Computed values

HSE06@PBE run on sphalerite zinc telluride finished: computed minimum direct band gap = 2.209 eV [experiment: band gap 2.26 eV (cubic, 300 K)]
r²SCAN+D3(BJ) run on trigonal TaWS2Se2 in P3m1, neutral Ta_W defect, 24-atom supercell, referenced to the pure elements finished: formation energy E_f = -0.95 eV
r²SCAN+D3(BJ)-ATM run on trigonal titanium dioxide (TiO2) in P3121, neutral H_i defect, cell size N_atoms = 27 finished: net spin magnetisation per cell = 0.926 Bohr magnetons, maximum spin magnetic moment on a single atom = 0.181 Bohr magnetons
DFT-PBEsol run on monoclinic B4N3P in Cm finished: density of states within about 0.4 eV of the Fermi energy = 0.157 states/eV per atom
DFT-PBE run on monoclinic In3Al2PAs4 in Cm, (010) slab, 4.2-Å-thick slab finished: surface energy per unit area = 0.45 J/m2
revPBE+D3(BJ) run on Si3GeO8 in P3m1 (remark: doubtful: the cell and its end members may not have kept one structure) finished: mixing energy relative to SiO2 and GeO2 in the P63/mmc structure = 16.39 meV/atom
DFT-PBE run on L10 NiPt (remark: doubtful: the average over energy may be far from the value at the Fermi level itself, and can even change the other way) finished: density of states within about 0.4 eV of the Fermi energy = 1.450 states/eV per atom
revPBE run on monoclinic Cd2Zn8S8TeSe in Pm (remark: doubtful: it includes the strain energy of another functional's geometry) finished: mixing energy relative to CdZn4S4Te and CdZn4S4Se in the R3m structure = 0.394 meV/atom
DFT (LDA) run on 4H-silicon carbide, (10-10) slab, film thickness: 10.7 Å, termination: H finished: VBM depth below vacuum = 4.95 eV
DFT-PBEsol run on GeSb2STe3, neutral Sb-on-S antisite in a sheet, 28-atom cell (remark: doubtful) finished: net spin magnetisation per cell = 0.359 Bohr magnetons, maximum spin magnetic moment on a single atom = 0.020 Bohr magnetons
DFT-PBEsol run on monoclinic InGa2Al3P2N4 in Cm finished: V/N = 14.4 Å³/atom
DFT-r2SCAN run on α-cristobalite SiO2 in P41212, (001) surface, 10.6 Å film (remark: doubtful: it includes the strain energy of another functional's geometry) finished: surface energy per unit area = 2.18 J/m2 [experiment: SiO2 (phase not stated): mean surface energy 0.307 J/m² (silica)]
SCAN run on trigonal InGa2Al3N6 in P3m1, Sn_Ga defect (site 2 of 2), 1 out of 6 (remark: doubtful: it includes the strain energy of another functional's geometry) finished: energy of substitution = 3.31 eV
WC run on Hf4Se3STe4, ultrathin sheet finished: electron work function = 4.81 eV
DFT-r2SCAN run on MgHg2STe2 in P3m1, (11-20) surface, 6.7 Å film finished: computed minimum direct band gap = 1.374 eV
rev-vdW-DF2 run on cubic cuprous oxide (Cu2O) in Pn-3m, neutral v_Cu defect, 24-atom supercell, Cu-rich conditions (remark: doubtful: it includes the strain energy of another functional's geometry) finished: formation energy E_f = 0.73 eV
DFT-PBEsol run on α-titanium monoxide in C2/m finished: density of states within about 0.2 eV of the Fermi energy = 0.392 states/eV per atom
DFT-PBEsol run on cubic ordered Al0.75Ga0.25Sb in P-43m finished: V/N = 29.2 Å³/atom
DFT-PBE run on TiSnS4 in Imma, (110) surface, 5.1 Å film finished: VBM depth below vacuum = 6.06 eV
HSEsol run on LiMnVO4 in Cmcm (remark: not the ground state) finished: maximum spin magnetic moment on a single atom = 4.062 Bohr magnetons
DFT-r2SCAN run on rhombohedral ordered GaAs0.5Sb0.5 in R3m, Sn_Sb defect (site 2 of 2), 1 out of 8 finished: lattice parameter a = 4.160 angstrom, c-axis lattice parameter = 41.19 angstrom, average bond length at the dopant site (4 nearest neighbors) = 2.583 angstrom, change in average atomic volume = -0.221 %
PET-MAD-S 1.6 (machine-learned potential) run on In2Al2SeS5 in C2 finished: transverse elastic wave velocity in the polycrystal = 2.868 km s⁻¹, θD from elastic constants = 350.8 K
DFT-PBEsol run on triclinic YSc2AlN4 in P1 finished: mass density = 4.715 g/cm³, mean nearest-neighbour distance = 2.120 angstrom, lattice parameter a = 5.521 angstrom, unit-cell parameter b = 6.375 angstrom, c-axis lattice parameter = 6.407 angstrom, mean bond length at the Sc site for 6-fold coordination = 2.253 angstrom
PET-OMat-S (machine-learned potential) run on orthorhombic ScHf3N in Cmcm finished: θD from elastic constants = 308.6 K